Compound & System & Theory & Remark & Result \\
\hline
reaction Rh(EtCp)(cod)* + O* → Rh(cyclo[CH2CH2CHCHCH2CHCHCH])(EtCp)* + OH* on Rh(111) & cod: 1,5-cyclooctadiene & rev-vdW-DF2 & this method missed its lab check & activation barrier from the separately adsorbed reactants 1.32 eV \\
H/Si(111) & neutral Al atom on Si's site, A = 1.15 nm² per surface cell & r²SCAN+rVV10 & - & mean length of the Al atom's bonds to the host (in the top atomic layer) 2.46 Å; mean length of the Al atom's bonds to the host (in the second atomic layer) 2.44 Å; mean length of the Al atom's bonds to the host (in the third atomic layer) 2.44 Å; mean length of the Al atom's bonds to the host (in the fourth atomic layer) 2.42 Å; mean length of the Al atom's bonds to the host (in the eighth atomic layer) 2.42 Å; mean length of the Al atom's bonds to the host (in the top atomic layer, without that site's H) 2.37 Å \\